First-principles data

1. RbAg<sub>2</sub>TlSe<sub>2</sub> (P-3m1, #164), P-3m1 ordering, 62% unlike pairs: DFT-PBEsol configurational energy relative to the ordered P-3m1 structure containing 25% unlike pairs 12.22 meV/atom
2. SrCaO2 (P-3m1), P-3m1 order with 12% unlike pairs: DFT-HSE06 configurational energy relative to the ordered P-3m1 structure containing 25% unlike pairs 0.510 meV/atom
3. RbTlAg<sub>2</sub>Te<sub>2</sub> (P-3m1, #164), P-3m1 ordering, 62% unlike pairs: DFT-HSE06 configurational energy relative to the ordered P-3m1 structure containing 25% unlike pairs 6.022 meV/atom